Calculated properties

Formula  System  Functional  Remark  Result
aluminum-doped HfO2 in the polar Pca2_1 phase, Al on 6.25% of cation sites with compensating V_O on 1.56% of O sites  biaxially strained (-3%) (001) film, single Hf30Al2O63 SQS, coherent polarization reversal by exchange of the polar and nonpolar spacer layers  r2SCAN+rVV10  -  mean anion–cation relative displacement 0.526 Å; Z* of an anion averaged over its travel -2.05 e
AlF3/α-AlF3(01-12) with one AlF3 unit added  reaction Al* + 3 F* → AlF3(g) at the added Al atom (originally bonded to 5 F), 1.92 nm² surface cell  ωB97M-V//r2SCAN+rVV10  not checked against measurements  desorption energy of the volatile etch product 3.32 eV
gas-phase ion-pair dissociation e⁻ + GeHF2Cl → GeHF2⁺ + Cl⁻ + e⁻  -  B2GP-PLYP-D3(BJ)//ωB97X-D3(BJ)  not checked against measurements  reaction threshold energy from thermochemistry at 0 K 9.53 eV
amorphous HfO2 with 6.7 OH per nm²  C atom (bonded to H and 2 O) of intact adsorbed HCOOH, coverage 0.84 per nm²  HSE06 ΔSCF on r2SCAN+rVV10 geometries  its lab check passed, but had no case like this; one small patch, and a learned potential made the glass; at best metastable, as a reacted form is lower; less sure, as electrons probably drifted into a level that the hole pulls down  C 1s XPS binding energy referred to the vacuum level of the surface before adsorption and calibrated to a single measured peak 294.21 eV